Formula & Method & Remark & Adsorption energy ΔE$_{ads}$ (exothermic negative) [eV] & E$_f$ (vs. Mo(s), CH$_4$(g), H$_2$O(g), H$_2$(g)) [eV] \\
\hline
Mo(CO)₆(ads) on the mixed Mo–Si termination of tetragonal MoSi₂(110) & optB88-vdW//rev-vdW-DF2 & the same calculation in rev-vdW-DF2 missed its lab check & -1.17 & 9.56 \\